Calculations on Cl-segregated Ru(0001)/wz-AlN(000-1) coincidence interface, N-terminated (area per solute 0.76 nm², supercell with 4:3 surface cells, rotation angle 30°, in-plane strains in AlN of 0.5% and 0.5%) with DFT (r2SCAN) (remark: not checked against measurements; an idealized interface, with no sites tried inside the AlN) yield a free-surface segregation energy from a substitutional site in bulk Ru (negative if bound) (solute on the Ru fracture surface) of -6.35 eV. With DFT (r2SCAN), we obtain for Zr at the coincidence interface of Ru(0001) with β-Si3N4(0001) (one solute atom per 1.58 nm², matched at 25:3 surface cells, rotated by 30°, Si3N4 strained by 2.6% and 2.6%) (remark: not checked against measurements; an idealized interface, with no sites tried inside the Si3N4; the fracture surfaces are metastable; includes a transfer of charge that parted faces wouldn't have) a free-surface segregation energy from a substitutional site in bulk Ru (negative if bound) (solute on the Si3N4 fracture surface) of -2.08 eV.